Computed values

MS-PBEl gives a (001) slab of RbClF in I4/mmm, No. 139 (9.2 Å film) a conduction band minimum below the vacuum level of 1.93 eV.

HISS gives a (11-20) slab of ordered Cd$_{0.75}$Zn$_{0.25}$S in R3m, No. 160 (4.0 Å film) a conduction band minimum below the vacuum level of 3.36 eV.